Formula & Symmetry & Case & Functional & Remark & Largest single-site spin moment (m_max) [Bohr magnetons] \\
\hline
Mg2Sc2MnS6 & - & (110)-oriented film, film thickness ~10 Å, plane indexed on the ordered lattice, Se replacing the outermost S atoms & PBEsol & - & 4.172 \\
zincblende titanium carbide & F-43m & neutral titanium monovacancy (V_{Ti}), 54-atom host supercell & r2SCAN & - & 0.203 \\
MgMnAu2 & P4/mmm & (110) surface, 4.5 Å film & r2SCAN & - & 4.302 \\
rhombohedral MgLa2MnO6 & R-3 & - & r2SCAN & - & 2.597 \\
tetragonal Zr2Ti2CrN5 & I4mm & - & HSE12s & not the ground state & 2.932 \\
Co2TeO3Cl2 & P21/m & sheet, 1 layer & rVV10 & - & 2.459 \\
monoclinic CaIrO4 & P21/c & (010) surface, 5.1 Å thick & HSE06 & - & 0.389 \\
orthorhombic Ga2MnWO8 & Cmmm & substitutional mercury on the gallium site (Hg_{Ga}), 1/8 substitution & r²SCAN+rVV10 & - & 2.578 \\
triclinic CuB2SnO6 & P-1 & - & AK13 & - & 0.710 \\
monoclinic Rb2NaMnO4 & P21/m & - & SCAN+rVV10 & - & 1.627 \\
hexagonal Ta2NbVN4 & P-6m2 & (11-20) surface, 7.2 Å thick & PBEsol & - & 0.815 \\
ADP (H6PNO4) & I-42d & substitutional germanium on the phosphorus site (Ge_{P}), 1/4 substitution & vdW-DF-cx & doubtful: the cell's symmetry or starting geometry may have kept it from a lower structure & 0.235 \\
tetragonal UIr2Ge2 & P4/nmm & (100) surface, 4.1 Å thick & PBEsol & not the ground state; doubtful: the result may have an error that comes from the set-up or the analysis & 1.313 \\
hexagonal PuCl3 (plutonium trichloride) & P63/m & (0001) surface, 4.2 Å thick & LDA+U & - & 4.712 \\
triclinic BaSr2CrF8 & P-1 & (110) surface, 3.5 Å thick & PBEsol & - & 3.153 \\
MoTlOI4 & P1 & - & LDA & not the ground state; doubtful: the moment doesn't fit the electron count, so bands are partly filled on this k-mesh & 0.676 \\